Q: What does PBEsol on r²SCAN geometries give for amorphous Ta40W35Si25 with one added Mg atom (starting positions at the largest voids, after relaxation, mean over sites) (remark: not checked against measurements; a learned potential made the glass; the glass settled further at some sites)?
A: The solution energy (against bulk Mg) is 2.00 eV.

Task: estimate the PBE0-D3(BJ) on r²SCAN+rVV10 geometries result for one H2O molecule in GeSe in the amorphous state (min.-energy site, 1 cell, d(center–nearest atom) = 2.83 Å in pristine glass, min. contact d(H···Se) = 2.36 Å) (remark: not checked against measurements; a learned potential made the glass).
Answer: solution energy (from the free gas, negative if bound) -0.49 eV